## F at the Σ5 (310)[001] symmetric tilt grain boundary in bcc Ta, one solute atom per 1.04 nm²
PBEsol results
remark: the same calculation in r2SCAN missed its lab check
lowest segregation energy, referenced to an interstitial site in bulk Ta (negative values favour segregation): -1.17 eV